Simulation summary

| Compound | Space group | Case | Method | Remark | Result |
|---|---|---|---|---|---|
| Co2Ni13 (11-3) | P-1 | - | DFT (r2SCAN) | - | surface formation energy 2.17 J m⁻² |
| Nb4GaB (211) | P4/mcc | - | DFT (r2SCAN) | - | electron work function 4.31 eV |
| Sr6MgHf(BO3)6 | R-3 | - | G₀W₀@r²SCAN | - | theoretical E_g (G0W0) 7.93 eV |
| PtIn | P6_3/mmc | - | DFT (r2SCAN) | - | ρ_calc 12.66 g/cm3; ΔE vs. competing phases -34 meV per atom; E_coh per atom 4.67 eV per atom; total density of states (TDOS) at E_F 0.30 per eV per atom |
| rock-salt CaO | Fm-3m | interstitial H | the study of a defect (r²SCAN, against HSE06's band edges) | - | E_form (mid-gap Fermi level, growth conditions favoring the defect) 1.67 eV |
| Fe65Si63 | Pm-3m | - | DFT (r2SCAN) | - | average volume per atom 10.1 Å³/atom |
| BiZrO3F | P-1 | - | r²SCAN+rVV10 | - | ρ_calc 6.96 g/cm3; ΔE vs. competing phases 94 meV per atom; E_coh per atom 5.81 eV per atom |
| Ga2SiTe | I-42d | - | r²SCAN+rVV10 | - | ρ_calc 4.81 g/cm3; ΔE vs. competing phases 28 meV per atom; E_coh per atom 3.53 eV per atom |
| CrTa2S6 | C2/m | - | r²SCAN+rVV10 | - | formation energy per atom -1.11 eV per atom |
| Ba24BiSc23O60 | Pm | - | hybrid DFT (HSE06) | - | theoretical band gap with SOC 3.60 eV |
| Pd2Cu5 | Cmmm | - | r²SCAN+rVV10 | - | surface energy for the energetically favored orientation and termination 1.84 J m⁻²; electron work function for the energetically most favorable surface orientation and termination 4.94 eV |
| AgCu2TaSe4 | P-42m | (001) surface | DFT (r2SCAN) | - | surface formation energy 0.37 J m⁻² |
| antiperovskite La3AlN (211) | Pm-3m | - | DFT (r2SCAN) | - | surface formation energy 1.02 J m⁻² |
| Y2GaAs (101) | Cmcm | - | RPBE | on (101), C next to Ga, O to Y | RPBE activation energy for CO2* dissociation 0.63 eV |
| HoCd | Pm-3m | - | DFT (r2SCAN) | - | B_0 64 GPa |
| Ag2SnTeS2 (010) | Imm2 | - | r²SCAN+rVV10 | - | semilocal ionisation potential IP = E_vac − E_V 5.31 eV; semilocal EA 4.96 eV |
| Sc3SnC | Pm-3m | - | DFT (r2SCAN) | - | surface energy for the energetically favored orientation and termination 0.91 J m⁻²; electron work function for the energetically most favorable surface orientation and termination 3.50 eV |
| TiSnO4 | Cmmm | Pd(Ti) | r²SCAN, against HSE06's band edges | - | donor depth below E_c 2.79 eV; acceptor charge transition level referenced to the VBM 2.43 eV; depth of the deepest CTL from the closest band edge 0.98 eV |
| La2In | P-6m2 | - | DFT (r2SCAN) | - | B_0 41 GPa |
| BaYF5 (110) | C2/c | - | DFT (r2SCAN) | - | surface formation energy 0.55 J m⁻² |
| SrAl2Te4 | P4/nbm | - | DFT (r2SCAN) | - | ρ_calc 4.57 g/cm3; ΔE vs. competing phases -33 meV per atom; E_coh per atom 3.59 eV per atom |
| NaGeN | P63mc | neutral N vacancy, N-rich | DFT (r2SCAN) | - | E_f 2.83 eV |
| Ca2Cu2HfS5 (101) | C2/m | - | DFT (r2SCAN) | - | non-dissociative H2 adsorption energy with the r2SCAN functional -0.22 eV |
| Rb2Se5 | P2_12_12_1 | - | r²SCAN+rVV10, with faces that a learned potential relaxed and DFT didn't | - | nanoparticle formation energy ΔE_f at a size of 5 nm, using slab models relaxed only with a machine-learned interatomic potential -0.649 eV per atom |
| W2B3 | Cmcm | - | DFT (r2SCAN) | - | formation energy per atom -0.19 eV per atom |
| MgB | R-3m | (0001) surface | DFT (r2SCAN) | - | electron work function 4.23 eV |
| Ta3Te4 | P63/m | face: (1 0 0), rich: Ta | r²SCAN+rVV10 | - | surface energy of the most stable (100) termination in the Ta-rich limit 0.24 J m⁻²; (100) work function (most stable termination, Ta-rich limit) 4.56 eV |
| alpha-AgGaO2 | R-3m | - | the study of doping limits (r²SCAN, against HSE06's band edges) | - | n-type pinning energy below the CBM -0.216 eV; lowest Fermi level attainable by p-type doping, referenced to the VBM -0.46 eV |
| PbSb2O6-type strontium metaantimonate | - | - | DFT (r2SCAN) | - | net spin moment 0.00 μB/atom |
| Hf4Zr2N5 | C2/m | - | DFT (r2SCAN) | - | average volume per atom 12.8 Å³/atom |
| Nd4MgIr | F-43m | - | DFT-PBEsol | - | average volume per atom 28.4 Å³/atom |
| tristrontium aluminate | I4/mmm | - | DFT (r2SCAN) | or more | m_h* along the heaviest direction 50 m_0 |